With DFT (r2SCAN), we obtain for Sb substituting for P (site 3 of 3) in Na2Ge3P3 (P-1) (1 in 18) a lattice parameter a of 3.640 Å, a b of 9.048 Å, a lattice parameter c of 11.38 Å, an average distance from the dopant site to its 3 nearest neighbors of 2.641 Å and a change in average atomic volume of 1.180 %.

Calculations on the (110) surface of La2AlSi (P21/m) (10.0 Å film) with r2SCAN+SOC (remark: doubtful: it includes the strain energy of another functional's geometry) yield a surface energy σ of 1.11 J m⁻².

With SOGGA, we obtain for hexagonal CaNiSi₃Sr (P-62m) (remark: doubtful: it includes the strain energy of another functional's geometry) a heat of formation of -0.56 eV per atom.

Calculations on substitutional boron on the carbon site (next to 6 Ti) in trigonal Al₂C₂TaTi₃ (P3m1) (x_B = 25%) with r2SCAN+SOC yield a DOS near EF (about ±0.4 eV) of 0.435 states/eV per atom.

With AM05, we obtain for the (100) face of tetragonal H₄PdRb₂ (I4/mmm) (slab thickness = 15.0 Å) an electron affinity χ of 1.72 eV.

With B3PW91, we obtain for rhombohedral CrGa₂O₆Sc (R3) a total magnetic moment per atom of 0.30 μB/atom.

With DFT (r2SCAN), we obtain for substitutional tantalum on the titanium site in tetragonal zinc orthotitanate (P4₃22) (1/4 substitution) a net spin magnetization integrated over the cell of 1 μ_B and a maximum local spin moment of 0.349 μ_B.

Calculations on the (11-20) surface of LaPtPdIn (R3m) (4.6 Å film) with DFT (r2SCAN) yield a mean nearest-neighbor separation of 2.781 Å, a slab thickness d between the centres of the outermost atoms of 2.667 Å and a shortest interatomic contact of 2.717 Å.

With PET-OMat-S (machine-learned potential), we obtain for a neutral aluminum self-interstitial in tetragonal AlCaCu (I4/mmm) (30-atom supercell, elemental reference states) an E_f of 0.55 eV.

With DFT (PBEsol), we obtain for the neutral oxygen interstitial in monoclinic Ag₇Pt₅ (Pm) (platinum-rich, 36 atoms/cell) an E_f of 1.47 eV.

With WC, we obtain for substitutional bismuth on the scandium site in CrB-type scandium monosilicide (x_Bi = 7.14%) a DOS near EF (about ±0.4 eV) of 0.531 states/eV per atom.

Calculations on the (11-20) surface of Ga2Al2N3P (R3m) (6.5 Å film) with hybrid DFT (HSE06) yield an ionization potential of 5.36 eV.

Calculations on Sr2Ni3RuGe4 (C222) with DFT (PBEsol) (remark: doubtful: it relaxed to a cell whose proportions differ from the given one's by over 8%) yield a longitudinal wave velocity of the polycrystalline aggregate of 4.631 km/s, a speed of sound (shear waves, polycrystal) of 2.657 km/s and a ΘD (elastic) of 337.6 K.

With DFT (r2SCAN), we obtain for substitutional zirconium on the strontium site in perovskite strontium ferrate(IV) (x_Zr = 25%) a DOS near EF (about ±0.4 eV) of 0.179 states/eV per atom, a spin polarization near the Fermi level of 38.79 %, a net spin magnetization integrated over the cell of 17.98 μ_B and a maximum local spin moment of 3.663 μ_B.

With DFT (PBEsol), we obtain for CuAl2-type NiTa₂ (I4/mcm) a DOS near EF (about ±0.4 eV) of 0.914 states/eV per atom.

With MACE-MPA-0 (machine-learned potential), we obtain for substitutional lead on the gallium site (site 1 of 2) in monoclinic As₄GaIn₃ (Cm) (1/6 substitution) a substitutional energy of 0.86 eV.

Calculations on Te substituting for As in Mg2Si2P3As (C2) (1 in 8) with DFT (r2SCAN) yield a lattice parameter a of 11.75 Å, a b of 5.764 Å, a lattice parameter c of 5.817 Å, an average distance from the dopant site to its 4 nearest neighbors of 2.713 Å and a change in average atomic volume of 0.559 %.

Calculations on the (110) face of cubic CrGaIrRu (F-43m) (slab thickness = 10.5 Å) with BEEF-vdW (remark: not the ground state; doubtful: it includes the strain energy of another functional's geometry) yield a surface energy σ of 2.22 J m⁻².

With hybrid DFT (HSE06), we obtain for the (001) face of orthorhombic In₂P₄Sr₃ (Pnnm) (slab thickness = 6.4 Å) an electron affinity χ of 3.57 eV.

With DFT (r2SCAN), we obtain for monoclinic manganese gallate (C2/m) (remark: not the ground state) a heat of formation of -1.97 eV per atom.

With DFT (PBEsol), we obtain for a (10-10) thin film of Bi₅GePt₃ (around 11 Å in thickness, indices relative to the ordered structure's axes, outermost Bi exchanged for As) a mean nearest-neighbor separation of 2.570 Å, a vertical distance between the top and bottom atoms of 8.717 Å and a separation between a replacement atom and the closest atom in the rest of the thin film of 2.438 Å.

Calculations on substitutional germanium on the aluminum site (site 2 of 3) in monoclinic Al₆Cu₆Ti (C2/m) (1/12 substitution) with DFT (PBEsol) yield a DOS near EF (about ±0.4 eV) of 0.316 states/eV per atom.

With hybrid DFT (HSE06), we obtain for the (110) face of cubic AgCuSn (F-43m) (slab thickness = 4.3 Å) a DOS near EF (about ±0.2 eV) of 0.528 states/eV per atom.

With PET-OMat-S (machine-learned potential), we obtain for Ga8Sb7P (P3m1) a longitudinal wave velocity of the polycrystalline aggregate of 4.032 km/s, a speed of sound (shear waves, polycrystal) of 2.362 km/s and a ΘD (elastic) of 254.5 K.

With PBEsol+DMFT, we obtain for hexagonal CrNi₇ (P-6m2) a long-time d-shell moment in the paramagnet (maximum over sites) of 1.842 μ_B and a max. instantaneous d moment of 2.708 μ_B.

Calculations on substitutional lead on the scandium site (site 3 of 3) in monoclinic Al₃InN₇Sc₃ (Cm) (1/9 substitution) with vdW-DF2 (remark: doubtful: it includes the strain energy of another functional's geometry) yield a substitutional energy of 7.77 eV.

With WC, we obtain for RbTlO (C2/m) (remark: doubtful: it includes the strain energy of another functional's geometry) a heat of formation of -1.04 eV per atom.

With hybrid DFT (HSE06), we obtain for Br substituting for O (4-fold site) in hexagonal La2O3 (P-3m1) (1 in 27) a theoretical widest band gap in the vicinity of the Fermi level of 4.408 eV and a maximum local spin moment of 0.049 μ_B. When undoped La2O3 (hexagonal, P-3m1) is measured, the band gap is 5.8 eV.

With PET-OMat-S (machine-learned potential), we obtain for Sb substituting for Hg (site 4 of 4) in Hg7STe6 (I-4m2) (1 in 14) a substitutional energy of 0.91 eV.

With r2SCAN+rVV10, we obtain for the (100) surface of SrMg2Zn2 (I4/mmm) (6.6 Å film) a DOS near EF (about ±0.2 eV) of 0.611 states/eV per atom.

With DFT (PBEsol), we obtain for monoclinic Au₂ORb₄ (C2/m) a B0 of 15 GPa.

With DFT (PBEsol), we obtain for the (10-10) face of hexagonal La₂Pd₃Zn₆ (P-62m) (slab thickness = 13.2 Å) an electron work function of 3.69 eV.